First-principles data

Q: What does r²SCAN give for an H atom (neighbours Ga at 1.61 Å (which has 3 O); nearest O at 2.63 and 2.90 Å) at an O vacancy holding one H (charge 0; as H on metal; the missing O was bonded to 1 In, 1 Ga and 2 Zn; nearest metals Ga at 1.8 Å, Zn at 2.3 Å, In at 2.5 Å, Zn at 2.5 Å and Ga at 3.4 Å) in amorphous 1:1:2 indium-gallium-zinc oxide (remark: a learned potential made the glass; this form is never the stable one in HSE06)?
A: The site-projected s spin magnetisation (PAW sphere) is 0.011 electrons.

Task: estimate the r²SCAN result for an O atom (neighbours Ga at 1.81 Å (which has 3 O), Zn at 1.94 Å (4 O), In at 2.13 Å (5 O); 3.21 Å from the defect) at an O vacancy holding two H (charge +1; as H2; the missing O was bonded to 2 In, 1 Ga and 1 Zn; nearest metals Zn at 2.2 Å, Ga at 2.3 Å, In at 2.6 Å, In at 2.6 Å and Ga at 3.2 Å) in low-density amorphous InGaZnO4 (4.75 g/cm³) (remark: a learned potential made the glass; this form is never the stable one in HSE06).
Answer: site-projected s spin magnetisation (PAW sphere) 0.003 electrons and l = 1 projected spin population in the atom's PAW augmentation sphere 0.042 electrons